Calculated properties

r2SCAN+rVV10 gives tetragonal TiTaSe (P4/nmm) a magnetic moment of 0.00 Bohr magnetons per atom.
Boltzmann transport with scattering in proportion to the density of states (r2SCAN's bands fitted to HSE06's, with spin-orbit coupling) gives monoclinic RhSnS (P2_1/c) (temperature: 600, bands: hse06) a Seebeck coefficient α (no doping, 600 K, 1/τ ∝ DOS) of 466 μV/K.
r2SCAN meta-GGA predicts that orthorhombic TiTa6W5(123) surface (Immm) has a γ_surf of 2.91 J m⁻².
HSE06+D3 predicts that monoclinic CuVO(SeO3)2 (P2_1/c) has a frequency of the highest optical mode at Γ calculated with the HSE06 hybrid functional, neglecting LO–TO splitting of 1032 cm⁻¹, a HSE06-calculated ratio of the strongest infrared line's strength to the summed strength of all lines of 20 %, a HSE06 integrated intensity of the strongest infrared band of 1469 km/mol per formula unit, a summed intensity of all IR-active modes per unit volume with the HSE06 hybrid functional of 50.89 km/mol per Å³ and a wavenumber of the most intense infrared band calculated with HSE06 of 679 cm⁻¹.
HSE06 hybrid DFT predicts that cubic MgTe (F-43m) has a formation enthalpy of -1.04 eV/atom. Measurements on MgTe (phase not stated) find a formation enthalpy of -50 kcal/mol (298 K).
harmonic phonons (r2SCAN, with PBEsol+U's Born charges) predicts that triclinic Mg3Mn5O4(BO3)4 (P1) (element: O) has a one-dimensional root-mean-square displacement of oxygen at 0 K from r2SCAN of 0.0549 Å and a one-dimensional root-mean-square displacement of oxygen at 298 K from r2SCAN of 0.079 Å.
TASK predicts that R-Nb2O5 has a calculated E_gap of 3.24 eV. Experiment gives Nb2O5 (U3O8 type) a band gap of 3.3 eV.
r2SCAN+rVV10 gives cubic La4HgTe3 (Pm-3m) a cell volume per atom of 33.6 Å3/atom.